- LaHfAs2 (R-3m): DFT-r2SCAN density of states within about 0.2 eV of the Fermi level 0.382 states/eV per atom, mean Fermi velocity 6.360 10⁵ m/s
- strontium platinum phosphide (SrPt4P6) (C2/c), La substituting for Sr (LaSr), 1 of 4 replaced: DFT-r2SCAN substitution energy -0.34 eV